DFT (r2SCAN) predicts that NiPdIn2 [P4/mmm, tetragonal] has an elastic stiffness constant C11 of 166 GPa, an elastic stiffness constant C12 of 117 GPa, an elastic stiffness constant C13 of 124 GPa, an elastic stiffness constant C33 of 161 GPa, an elastic stiffness constant C44 of 63.3 GPa and an elastic stiffness constant C66 of 62.7 GPa.